With DFT-LDA, we obtain for V/N co-substituted polar orthorhombic HfO2, V at 12.5% of the cation sublattice and N at 6.25% of the anion sublattice (no applied stress, random alloy modelled by one Hf28V4O60N4 SQS, single-domain, axis convention: 1 the longest axis, 3 parallel to P on the fluorite-referenced branch) (remark: not checked against measurements) a piezo coefficient d33 of -2.8 pm/V, a piezo coefficient d31 of -31.1 pm/V, a piezo coefficient d32 of -7.4 pm/V, a piezo coefficient d15 of -27.5 pm/V, a piezo coefficient d24 of 0.9 pm/V and a clamped-film piezoelectric coefficient d33,f along c of -8.73 pm/V. With r2SCAN+rVV10, we obtain for wurtzite ZnO with Li on 4.17% of the cation sites and compensating vacancies on 2.08% of the O sites (stress-free, one quasi-random Zn46Li2O47 cell, single domain) (remark: this method missed its lab check) a piezo coefficient d33 of 13.5 pm/V, a piezo coefficient d31 of -6.7 pm/V, a piezo coefficient d15 of -14.9 pm/V and a clamped-film piezoelectric coefficient d33,f along c of 6.39 pm/V. With DFT (r2SCAN), we obtain for Pca21-phase Hf0.5Zr0.5O2 with strontium on 3.12% of its cation sites, 1.56% of its O sites vacant to compensate and a further 3.12% vacant without compensation (no applied stress, random alloy modelled by one Zr16Hf15SrO61 SQS, single-domain, axis convention: 1 the longest axis, 3 parallel to P on the fluorite-referenced branch) (remark: not checked against measurements) a piezo coefficient d33 of -1.8 pm/V, a piezo coefficient d31 of -2.0 pm/V, a piezo coefficient d32 of -2.2 pm/V, a piezo coefficient d15 of 0.2 pm/V, a piezo coefficient d24 of 9.1 pm/V and a clamped-film piezoelectric coefficient d33,f along c of -3.11 pm/V. With DFT-LDA, we obtain for Na-Al co-doped wurtzite ZnO with 25% Na and 25% Al on the cation sites (zero pressure, one Zn24Na12Al12O48 SQS, single-domain state) (remark: the same calculation in r2SCAN+rVV10 missed its lab check) a piezo coefficient d33 of 16.6 pm/V, a piezo coefficient d31 of -7.4 pm/V, a piezo coefficient d15 of -11.7 pm/V and a clamped-film piezoelectric coefficient d33,f along c of 8.47 pm/V. Calculations on wurtzite ZnO doped with Ce (2.08% of cation sites), charge-compensated by cation vacancies (2.08% of cation sites) (zero pressure, one Zn46CeO48 SQS, single-domain state) with hybrid DFT (HSE06) (remark: the same calculation in r2SCAN+rVV10 missed its lab check) yield a piezo coefficient d33 of 9.6 pm/V, a piezo coefficient d31 of -4.5 pm/V, a piezo coefficient d15 of -9.5 pm/V and a clamped-film piezoelectric coefficient d33,f along c of 5.53 pm/V. Calculations on polar orthorhombic (Pca21) Hf0.5Zr0.5O2 with Al on 9.38% of the cation sites and V on 9.38% of the cation sites (stress-free, one quasi-random Hf13Zr13Al3V3O64 cell, single domain, axis 1 the long one and 3 along the polarization as counted from fluorite) with r2SCAN+rVV10 (remark: not checked against measurements; functionals disagree widely) yield a piezo coefficient d33 of 2.2 pm/V and a clamped-film piezoelectric coefficient d33,f along c of -4.38 pm/V. With DFT (r2SCAN), we obtain for ZrO2:(Si,Sn) in the polar Pca2₁ phase, on 3.12% and 3.12% of cation sites respectively (no applied stress, random alloy modelled by one Zr30SiSnO64 SQS, single-domain, axis convention: 1 the longest axis, 3 parallel to P on the fluorite-referenced branch) (remark: not checked against measurements) a piezo coefficient d33 of -2.9 pm/V, a piezo coefficient d31 of -7.5 pm/V, a piezo coefficient d32 of -2.8 pm/V, a piezo coefficient d15 of -8.2 pm/V, a piezo coefficient d24 of 10.8 pm/V and a clamped-film piezoelectric coefficient d33,f along c of -5.38 pm/V. With hybrid DFT (HSE06), we obtain for Ca-Nb co-doped wurtzite GaN with 25% Ca and 12.5% Nb on the cation sites (zero pressure, one Ga30Ca12Nb6N48 SQS, single-domain state) (remark: the same calculation in r2SCAN+rVV10 missed its lab check; functionals disagree widely) a piezo coefficient d33 of 2.0 pm/V and a clamped-film piezoelectric coefficient d33,f along c of -0.83 pm/V.